Formula  Case  Theory  Remark  Result
InGaZnO4 (amorphous)  O atom (bonded to 1 In, 1 Ga and 1 Zn; to 1 In, 2 Ga and 1 Zn without the defect; 3.74 Å from the defect) at interstitial H (charge -1; as a hydroxyl; nearest metals Zn at 2.4 Å, Ga at 2.5 Å, Ga at 2.7 Å, Zn at 2.9 Å and Zn at 2.9 Å)  DFT-r2SCAN  such values missed their lab check; a learned potential made the glass; it may ionize in a larger cell; metals trap two of the electrons, and in HSE06 such forms are almost never as stable as charge +1; the sign means little, as η is near 1  quadrupole coupling C_Q of ¹⁷O -3.28 MHz; field-gradient asymmetry η 0.98
SiO2 (amorphous, ordinary density, from bond switching)  reaction Si-O + NH3 → Si-NH2 + H-O of one molecule with one Si-O bond, one site chosen for a low-lying TS, d(Si–O) = 1.63 Å, ∠Si–O–Si = 133°, 4 O on the attacked Si, 2 Si on the leaving O  r2SCAN+rVV10  barely checked against measurements; the glass is a bond-switching model; probably about 0.2 eV too low, to judge by coupled cluster on molecules  transition-state energy (relative to the free gas and the empty glass) 0.54 eV